First-principles data

At the WC level, SnZrPtSTe4Se (Cm) (remark: doubtful: it includes the strain energy of another functional's geometry) shows a SnPt₂STe₄Se–SnZr₂STe₄Se mixing energy (Cm endmembers as reference) of 9.491 meV/atom.